DFT results

AcTl$_{3}$ in Pm-3m, no. 221 by r2SCAN meta-GGA → 450 nm reflectance 72 %, 550 nm reflectance 73 %, 633 nm reflectance 74 %, 650 nm reflectance 75 %
Ga$_{4}$Rh$_{5}$Sn in P4/mmm, no. 123 by r2SCAN meta-GGA (remark: metallic, and in good metals electrons carry most of the heat) → Pugh's ratio B/G 3.32, longitudinal sound velocity 5.09 km s⁻¹, speed of sound (transverse waves) 2.36 km s⁻¹, average speed of sound 2.66 km s⁻¹, Debye temperature θ$_{D}$ 327 K, minimum lattice thermal conductivity κ$_{min}$ 0.93 W/m·K
AlPdPt$_{6}$ in P4/mmm, no. 123 by r2SCAN meta-GGA → ⟨q$_{Bader}$⟩(Pd) 0.15 e, ⟨q$_{Bader}$⟩(Pt) -0.40 e, ⟨q$_{Bader}$⟩(Al) 2.24 e
borcarite Ca$_{4}$Mg[B$_{4}$O$_{6}$(OH)$_{6}$](CO$_{3}$)$_{2}$ by r²SCAN+rVV10 → m*$_{DOS}$ (electrons) 1.8 m_0, effective density of states for electrons at T = 300 K 5.9e+19 cm⁻³, energy separation to the next conduction band 0.70 eV, effective mass of holes 6.6 m_0, effective hole mass for density of states calculations 7.5 m_0, effective density of states in the valence band at 300 K 5.1e+20 cm⁻³
Co$_{4}$Se$_{8}$Zn in F-43m, no. 216 by r2SCAN meta-GGA → shear modulus μ 18.5 GPa, modulus of elasticity 50.9 GPa, negative ratio of transverse to axial strain 0.38, D$_{calc}$ 6.22 g/cm^3, modulus of hydrostatic compression 70.5 GPa, A^U 0.10
P$_{2}$Se$_{6}$Zr in R3, no. 146 by r²SCAN+rVV10 → number of electrons in occupied 4d states per Zr atom 2.6, number of electrons in occupied 3p states per P atom 3.0, number of electrons in occupied 4p states per Se atom 4.4, occupied Se 4p band centre relative to the VBM -2.09 eV
Bi$_{2}$Te$_{3}$ in R3m, no. 160 by r²SCAN+rVV10 shifted to the HSE06 gap → long-wavelength refractive index 4.52, high-frequency dielectric constant 20.4, refractive index at 589 nm 6.55, zero-frequency electronic birefringence Δn(0) 0.068, double refraction for 589 nm light 0.295, direct optical absorption onset E$_{onset}$ at 1 μm⁻¹ 1.22 eV [experiment: Bi2Te3 (R-3m): refractive index 9 (at 15000 nm), electronic permittivity 50 (along c)]
Ag$_{5}$Au$_{4}$In in C2/m, no. 12 by r2SCAN meta-GGA → average volume per atom 18 Å3/atom